Simulation summary

## tetragonal LiSr₂NTe (P4/mmm, #123)
DFT-HSE06 results
theoretical bandgap energy: 1.0 eV